DFT results

At the r2SCAN meta-GGA level, Co substituted for Ti at the (101) twin boundary in TiSi₂ (C54 structure) (2.49 solute atoms per nm², axes named a < b < c) shows a min. Co-Si interatomic distance, d_min of 2.37 angstrom, a Bader charge of the Co solute of -0.24 e and a solute-induced expansion normal to the boundary (relative to the clean boundary) of -0.05 angstrom.